DFT results

Task: estimate the PET-MAD-S 1.6 (machine-learned potential) result for tetragonal MoN [#139] (remark: doubtful: it includes the strain energy of another functional's geometry).
Answer: energy relative to the NiAs type structure 260.0 meV/atom

Task: estimate the PBE+SOC result for tetragonal Al2CuTa [#139].
Answer: calculated band gap 0.00 eV

Q: What does PBEsol give for rhombohedral AsBrCoZn [#160]?
A: The volume is 19.6 Å³/atom.

Task: estimate the GFN1-xTB (tight binding) result for trigonal MoS4Se2W2 [#156].
Answer: mean electron mass 0.83 m_e

Task: estimate the PBE result for tetragonal B2CrZr2 [#127] (under biaxial strain of +2% in the (001) plane) (remark: not the ground state).
Answer: density of states within about 0.2 eV of the Fermi level 0.701 states/eV per atom, spin polarisation near the Fermi level -48.40 %, largest spin moment on one atom 1.093 μB, energy relative to the unstrained cell 11.42 meV/atom and mean in-plane stress, positive in tension 6.782 GPa

Q: What does PBEsol give for orthorhombic Fe2MnNi5Pd4 [#25] (+2% equibiaxial strain in (001), other strain components zero)?
A: The density of states within about 0.4 eV of the Fermi level is 0.845 states/eV per atom, the spin polarisation near the Fermi level is -46.01 %, the largest spin moment on one atom is 3.513 μB, the energy relative to the unstrained cell is 12.94 meV/atom and the mean in-plane stress, positive in tension is 8.040 GPa.

Q: What does r2SCAN give for tetragonal O6Pb2TiZr [#123]?
A: The volume is 13.4 Å³/atom.

Task: estimate the PBE result for tetragonal BiLiSe2 [#99].
Answer: calculated band gap 0.00 eV

Task: estimate the PET-OMat-S (machine-learned potential) result for In3GaAs4 [P-43m].
Answer: bulk modulus 51 GPa

Q: What does PBEsol give for SiSnO4 [P-4m2] (remark: doubtful)?
A: The lattice constant c is 6.122 Å.

Task: estimate the LDA result for a free-standing 2D crystal of CdGeI6.
Answer: calculated band gap 0.34 eV

Task: estimate the PBEsol result for tetragonal Ge4Ni4Pd3Si [#107] (+2% equibiaxial strain in (001), other strain components zero).
Answer: density of states within about 0.4 eV of the Fermi level 0.442 states/eV per atom, energy relative to the unstrained cell 10.63 meV/atom and mean in-plane stress, positive in tension 6.114 GPa

Q: What does r2SCAN give for ilmenite-type MgSnO3 [R-3]?
A: The hole mass (harmonic mean over directions) is 1.833 m_e.

Task: estimate the PBE result for beta-NaS [P63/mmc] (+3% biaxial strain in the (11-20) plane) (remark: doubtful).
Answer: hole mass (harmonic mean over directions) 0.915 m_e

Q: What does r2SCAN give for orthorhombic In2O3 [#61]?
A: The hole mass (harmonic mean over directions) is 2.159 m_e.

Task: estimate the LDA result for trigonal CrMoN4W2 [#164] (+0.75% [11-20] uniaxial strain) (remark: doubtful).
Answer: volume 9.4 Å³/atom